Computed values

HSE06 at r2SCAN's lattice run on beta-gallium(III) oxide, lithium-hydrogen pair (Li_Ga–H_i), charge 0, at a 4-fold site of Ga, C1 symmetry finished: bond length r(H–O) in the defect centre = 0.965 Å, H···O distance from the defect H atom to the nearest acceptor it points toward = 2.281 Å, length of the shortest Li–O bond at the defect center = 1.793 Å
RPBE at r2SCAN's lattice run on zirconium silicate in I4_1/amd, #141, vacancy-hydrogen pair (V_Si–H_i), charge -3, C1 but nearly Cs symmetry finished: bond length r(H–O) in the defect centre = 0.992 Å, H···O distance from the defect H atom to the nearest acceptor it points toward = 1.837 Å